DFT results

When a freestanding (010)-oriented ZrO2 thin film 6 cation layers thick, cut from the ferroelectric orthorhombic Pca2_1 phase (bulk P along [001], HCl surface density of 2 per 27 Å² on each of the two faces) is calculated with LDA on r2SCAN+rVV10 geometries (remark: not checked against measurements; sensitive to the arrangement of H), the magnitude of the vacuum-level step across the film is 0.00 eV.

We ran r2SCAN on r2SCAN+rVV10 geometries on a substrate-free Hf0.5Zr0.5O2 film 6 cation layers thick, cut parallel to the (001) plane of the tetragonal P42/nmc crystal (indexed with a = 3.6 Å, b = 3.6 Å, c = 5.2 Å, alternating Hf/Zr layers, coverage of 2 HCl per 26 Å² surface cell on each side) (remark: not checked against measurements; sensitive to the arrangement of H) and found that its magnitude of the vacuum-level step across the film is 0.00 eV.

When an m-HfO2 (111) slab in vacuum (P21/c, 8 cation layers) (H2O uptake: 4 per 49 Å² per face) is calculated with r2SCAN+rVV10 (remark: not checked against measurements; sensitive to the arrangement of H), the magnitude of the vacuum-level step across the film is 0.00 eV and the IE shift vs. bare film (from bulk Ev, avg. of both faces) is -1.07 eV.

When a free-standing slab model of the anatase (I41/amd) TiO2 (112) surface containing 6 cation layers (HF uptake: 3 per 29 Å² per face) is calculated with r2SCAN+rVV10 (remark: not checked against measurements; some molecules are loosely bound and turn easily; sensitive to the arrangement of H), the magnitude of the vacuum-level step across the film is 0.01 eV and the IE shift vs. bare film (from bulk Ev, avg. of both faces) is -0.08 eV.